Calculated properties

transition-state theory on r2SCAN+rVV10 gives tetrakis(ethylmethylamido)hafnium adsorbed on a full inhibitor layer of trimethoxy(propyl)silane (bound by Si(nPr)(OMe)3 + H* → SiC5H13O2* + CH4O; 2.8 per nm²), less one molecule per cell, on amorphous SiO2 with 4.1 OH per nm² (1.45 nm² cell, gas at 10 Pa) (remark: not checked against measurements; crowded by its periodic images; one patch of a glass that a learned potential made; the slab has a lower form; with estimated vibrations) a log10(equilibrium coverage) of the molecularly adsorbed species at 250 °C, as a fraction of sites and with reactions neglected of -5.9.